Computed values

At the HSE06 level, W on a lattice site in silicon-I (charge 0, spin 1, about Td symmetry) shows a N↑ − N↓ summed over all Si atoms of 0.36 electrons and a N↑ − N↓ summed over all W atoms of 1.65 electrons.